amorphous multicomponent oxide with In, Ga and Zn cations in a mole ratio of 5:1:3, O atom (bonded to 3 In and 1 Zn; 3.32 Å from the defect) at an O vacancy with one H 2.5 Å away (charge -1; as H on metal; the missing O was bonded to 2 In, 1 Ga and 1 Zn; the metals nearest to the vacant site are In at 1.8 Å, In at 1.9 Å, In at 2.7 Å, In at 3.3 Å and Ga at 3.6 Å); LAK on r²SCAN geometries (remark: such values missed their lab check; a learned potential made the glass; it may ionize in a larger cell; metals trap two of the electrons, and in HSE06 such forms are almost never as stable as charge +1); electric quadrupole coupling constant C_Q of the O-17 nucleus -1.78 MHz